formula  functional  remark  result
the gas-phase reaction Nb(tBu)F4 → NbF4 + tBu  a collision-limit estimate on CCSD(T)//PBE0-D3(BJ)  not checked against measurements  upper limit of log10 k∞ (k∞ in s⁻¹) at 200 °C -3.8; upper limit of log10 k∞ (k∞ in s⁻¹) at 300 °C 0.2; upper limit of log10 k∞ (k∞ in s⁻¹) at 400 °C 3.0
gas-phase reaction ZrCp2H2 → ZrCp2H + H  a collision-limit estimate on ωB97M-V//PBE0-D3(BJ)  not checked against measurements  upper limit of log10 k∞ (k∞ in s⁻¹) at 200 °C -14.5; upper limit of log10 k∞ (k∞ in s⁻¹) at 300 °C -8.9; upper limit of log10 k∞ (k∞ in s⁻¹) at 400 °C -5.0
gas-phase reaction Nb(NtBu)I3 → Nb(NtBu)I2 + I  a collision-limit estimate on r2SCAN-D4//PBE0-D3(BJ)  not checked against measurements  upper limit of log10 k∞ (k∞ in s⁻¹) at 200 °C -15.7; upper limit of log10 k∞ (k∞ in s⁻¹) at 300 °C -9.7; upper limit of log10 k∞ (k∞ in s⁻¹) at 400 °C -5.6
gas-phase reaction AsH2(vinyl) → AsH2 + vinyl  a collision-limit estimate on ωB97M(2)//PBE0-D3(BJ)  not checked against measurements  upper limit of log10 k∞ (k∞ in s⁻¹) at 200 °C -15.2; upper limit of log10 k∞ (k∞ in s⁻¹) at 300 °C -9.3; upper limit of log10 k∞ (k∞ in s⁻¹) at 400 °C -5.2
gas-phase reaction NbCl4(OH) → NbCl4 + OH  a collision-limit estimate on r2SCAN-D4//PBE0-D3(BJ)  not checked against measurements  upper limit of log10 k∞ (k∞ in s⁻¹) at 200 °C -21.3; upper limit of log10 k∞ (k∞ in s⁻¹) at 300 °C -14.6; upper limit of log10 k∞ (k∞ in s⁻¹) at 400 °C -9.8
gas-phase reaction ZnMeF → ZnF + Me  a collision-limit estimate on ωB97M(2)//PBE0-D3(BJ)  not checked against measurements  upper limit of log10 k∞ (k∞ in s⁻¹) at 200 °C -17.9; upper limit of log10 k∞ (k∞ in s⁻¹) at 300 °C -11.7; upper limit of log10 k∞ (k∞ in s⁻¹) at 400 °C -7.3
gas-phase reaction MgCp2(OH2) → MgCp2 + H2O  a collision-limit estimate on CCSD(T)//PBE0-D3(BJ)  not checked against measurements; at the collision or kT/h limit  upper limit of log10 k∞ (k∞ in s⁻¹) at 200 °C 13.0
gas-phase reaction SiMe(OMe)3 → SiMe(OMe)2 + OMe  a collision-limit estimate on CCSD(T)//PBE0-D3(BJ)  not checked against measurements  upper limit of log10 k∞ (k∞ in s⁻¹) at 200 °C -38.0; upper limit of log10 k∞ (k∞ in s⁻¹) at 300 °C -28.0; upper limit of log10 k∞ (k∞ in s⁻¹) at 400 °C -21.0